First-principles data

We ran RPBE at r²SCAN's lattice on interstitial H next to interstitial H in β-Ga2O3 (C2/m) (charge 0, Cs symmetry, local vibrational mode: the 3rd highest of 4, mainly a rattling of the whole H2 molecule) (remark: the structure may be metastable in r2SCAN) and found that its harmonic vibrational frequency is 982 cm⁻¹. We ran DFT (r2SCAN) on phosphorus at the silicon position next to carbon at the nitrogen position in beta-Si3N4 (No. 176) (charge 0, C1 symmetry, local vibrational mode: the 2nd highest of 2, mostly of atoms other than the defect's P and C, in a phonon gap) (remark: its lab check passed, but had no case like this) and found that its harmonic vibrational frequency is 822 cm⁻¹ and its harmonic LVM frequency for ¹⁵N instead of ¹⁴N at one nitrogen located 1.69 Å from the defect phosphorus is 807 cm⁻¹. We ran r²SCAN+rVV10 on the band of the O-H stretch of OH bonded to two Hf (the highest in wavenumber of 3 such; one mode per cell) on amorphous HfO2 with a surface OH density of 6.7 nm⁻² (lateral cell size 1.2 nm²) (remark: such values missed their lab check in r2SCAN+rVV10; one small patch, and a learned potential made the glass) and found that its harmonic frequency is 3855 cm⁻¹, its Morse-estimated fundamental ν_01 is 3668 cm⁻¹ and its ω_harm (D in place of H) is 2807 cm⁻¹. When gaseous InClI2 (name: chlorodiiodoindium) is calculated with ωB97X-D3(BJ), the harmonic frequency ω_1 (of 6 modes, lowest first) is 52 cm⁻¹, the harmonic frequency ω_2 (of 6 modes, lowest first) is 78 cm⁻¹, the harmonic frequency ω_3 (of 6 modes, lowest first) is 81 cm⁻¹, the harmonic frequency ω_4 (of 6 modes, lowest first) is 194 cm⁻¹, the harmonic frequency ω_5 (of 6 modes, lowest first) is 263 cm⁻¹ and the harmonic frequency ω_6 (of 6 modes, lowest first) is 389 cm⁻¹. When the band of the twist of SiH2 bonded to Ge and Si (one mode per cell) at the reacting site before the step SiH2* → SiH* + H* (bridging neighbouring atoms of two dimers in one row (Si and Ge)) on otherwise adsorbate-free Si(001)(2×1) (lateral cell size 2.4 nm²) is calculated with rev-vdW-DF2, the harmonic frequency is 556 cm⁻¹. When C on Si's site next to Ge on Si's site in α-quartz SiO2 (P3221) (charge 0, C1 symmetry, local vibrational mode: the 3rd highest of 5, in a phonon gap) is calculated with DFT (r2SCAN) (remark: its lab check passed, but had no case like this), the harmonic vibrational frequency is 963 cm⁻¹ and the harmonic frequency with ¹³C substituted for ¹²C at the defect C atom is 942 cm⁻¹. When gaseous SiHClI⁺ (singlet, cation of: chloroiodosilyl radical) is calculated with ωB97X-D3(BJ), the harmonic frequency ω_1 (of 6 modes, lowest first) is 153 cm⁻¹, the harmonic frequency ω_2 (of 6 modes, lowest first) is 435 cm⁻¹, the harmonic frequency ω_3 (of 6 modes, lowest first) is 504 cm⁻¹, the harmonic frequency ω_4 (of 6 modes, lowest first) is 689 cm⁻¹, the harmonic frequency ω_5 (of 6 modes, lowest first) is 804 cm⁻¹ and the harmonic frequency ω_6 (of 6 modes, lowest first) is 2347 cm⁻¹. We ran PBEsol at r²SCAN's lattice on interstitial O next to interstitial O in α-Al2O3 (R-3c) (charge 0, C2 symmetry, local vibrational mode: the highest of 4 found about its light atoms) (remark: its lab check passed, but had no case like this; the structure may be metastable in r2SCAN) and found that its harmonic vibrational frequency is 1223 cm⁻¹.